Co2ZrAl in Fm-3m, (111) surface, ending in half a plane of Zr over Co by r2SCAN meta-GGA → Zr surface-atom displacement along the outward normal, referenced to the slab center -0.09 angstrom
TiNbFe4 in F-43m, (100) surface, ending in half a plane of Ti over 2 Fe by r2SCAN meta-GGA → Ti surface-atom displacement along the outward normal, referenced to the slab center -0.33 angstrom